Q: What does DFT-PBEsol give for MnP-type PdSi in Pnma (at 3 GPa)?
A: The density of states within about 0.2 eV of the Fermi level is 0.235 states/eV per atom.

Q: What does DFT-r2SCAN give for Fe2Ge2Zr in I4/mmm, tetragonal (at the lattice parameters of Fe2ZrSi2)?
A: The density of states within about 0.2 eV of the Fermi level is 0.681 states/eV per atom.

Task: estimate the DFT-r2SCAN result for NiTe4Ti2 in C2/m, monoclinic.
Answer: density of states within about 0.2 eV of the Fermi level 0.525 states/eV per atom, shear modulus (Hill average) 36.48 GPa, Young's modulus (Hill average) 92.17 GPa, Poisson's ratio (Hill average) 0.263, longitudinal speed of sound in a polycrystal 4.068 km/s and transverse speed of sound in a polycrystal 2.307 km/s

Task: estimate the DFT-PBEsol result for NpIr2Ge2 in I4/mmm.
Answer: net moment 0.81 μB per atom